Simulation summary

P on the Al site at the coincidence interface between Al₃Sc(111) and N-terminated TiN(111) (minimum-energy site, areal solute density 1/0.87 nm⁻², commensurate 1:4 surface cells, θ = 0°, ε(TiN) = -3.4%, -3.4%) was studied in r2SCAN meta-GGA (remark: an idealized interface, with no sites tried inside the TiN), where its shortest P–Sc interatomic distance involving the solute equals 2.66 Å, its shortest P–Al interatomic distance involving the solute equals 2.93 Å, its Bader charge of the P solute equals -1.72 e and its V_Vor(P solute) equals 17.1 Å³.
P substituting for Al at the coincidence interface of Al3Sc(111) with two sheets of graphene (most stable site, one solute atom per 0.87 nm², matched at 3:16 surface cells, rotated by 30°, graphene strained by 1.8% and 1.8%) was studied in r²SCAN+rVV10 (remark: an idealized interface, with no sites tried inside the graphene), where its shortest P–Sc interatomic distance involving the solute equals 2.74 Å, its shortest P–Al interatomic distance involving the solute equals 2.76 Å, its Bader charge of the P solute equals -1.70 e and its V_Vor(P solute) equals 20.6 Å³.